{"compound": "film of C15 LuIr2(100) on tetragonal strontium orthotitanate (001)", "method": "r²SCAN+rVV10 with HSE06 band edges", "remark": "this method failed a lab check: a barrier's change between two metals on one substrate", "electron injection barrier [eV]": 0.17, "hole injection barrier [eV]": 3.36}
{"compound": "yttrium monosilicide/In2AsP(001) interface", "method": "r²SCAN with HSE06 band edges", "remark": "this method failed a lab check: a barrier's change between two contacts on one III–V crystal; this method failed a lab check: a barrier's change between two nitrides or other such compounds on Si or Ge", "electron injection barrier [eV]": -0.12, "hole injection barrier [eV]": 0.87}
{"compound": "zinc/F-terminated diamond(001) interface", "method": "r²SCAN with HSE06 band edges", "remark": "this method failed its lab check", "electron injection barrier [eV]": 1.26, "hole injection barrier [eV]": 4.04}
{"compound": "film of cubic TmMg(110) on titanium dioxide (110) (P4_2/mnm)", "method": "r²SCAN+rVV10 with HSE06 band edges", "remark": "this method failed a lab check: a barrier's change between two metals on one substrate; 4f levels left out", "electron injection barrier [eV]": 0.35, "hole injection barrier [eV]": 3.02}